DFT results

SOCl2 adsorbed on hydroxylated monoclinic HfO2(-111), with 2.3 terminal OH and 2.3 bridging OH per nm² (coverage 0.76 per nm², intact) was studied in r2SCAN+rVV10 (remark: partly dissociated, with a bond stretched by over 18%; at best metastable, as a reacted form is lower in r2SCAN+rVV10), where its E_def,surf equals 2.53 eV, its deformation energy of the adsorbate equals 1.95 eV, its interaction energy of adsorbate and substrate frozen in their adsorbed geometries equals -6.02 eV, its non-local dispersion part of the adsorption energy equals -0.45 eV, its adsorption-induced change in zero-point energy equals 0.06 eV and its highest harmonic wavenumber of the adsorbate equals 1223 1/cm.